## L21 YAu2In
DFT-r2SCAN results
remark: metallic, and in good metals electrons carry most of the heat
electronic heat conductivity λ_e at room temperature by the Wiedemann–Franz–Lorenz law: 35 W m-1 K-1
bulk modulus divided by modulus of rigidity: 4.50
P-wave velocity V_P: 3.33 km/s
transverse speed of sound: 1.38 km/s
mean acoustic wave velocity: 1.56 km/s
Θ_D: 169 K
minimal lattice thermal conductivity (k_min): 0.45 W m-1 K-1